DFT results

| Compound | System | Method | Remark | Initial-state O 1s binding energy relative to the average for oxygen in the defect-free film [eV] | Initial-state O 1s core-level shift (CLS) from the same atom's binding energy in the pristine structure [eV] |
|---|---|---|---|---|---|
| amorphous InGaZnO4 generated with a cooling rate of 270 K/ps | O atom (bonded to 3 Ga; 3.95 Å from the defect) at interstitial H (charge -1; as H on metal; nearest metals Ga at 1.6 Å, Zn at 3.0 Å, In at 3.0 Å, Zn at 3.1 Å and Ga at 3.2 Å) | r²SCAN | not checked against measurements; a learned potential made the glass; usually not the lowest form at this charge; includes a lasting rearrangement of the glass; without the cell's charged background, about 0.2 eV higher per unit of positive charge; with the core hole its sign may differ | -0.10 | -0.08 |